Calculated properties

Al2O3 on (110) In0.5Ga0.5As, As atom (bonded to 2 Ga at 2.42 to 2.49 Å and 1 In at 2.56 Å; 0.8 Å into the In0.5Ga0.5As from the interface) in a stack | r²SCAN ΔSCF on HSE06 geometries (remark: atoms' shifts narrowly missed their lab check; one small model of the interface; the alloy is an ordered stand-in) | core-level shift (CLS) of As 3d from its mean binding energy at interior sites of the In0.5Ga0.5As -0.50 eV
clean surface of InGaZnO4 in the amorphous phase, surface Ga atom (bonded to 4 O, and to O of the adsorbate; 2.2 Å below the adsorbate-free surface's top heavy atom) beside intact adsorbed MoO2Cl2, coverage 0.86 per nm² | HSE06 ΔSCF on r²SCAN+rVV10 geometries (remark: its lab check passed, but had no case like this; one small patch, and a learned potential made the glass; partly dissociated, with a bond stretched by over 18%; its calibration, in a metal, may not carry over; at best metastable, as a reacted form is lower) | Ga 2p3/2 XPS binding energy referred to the vacuum level of the surface before adsorption and calibrated to a single measured peak 1123.78 eV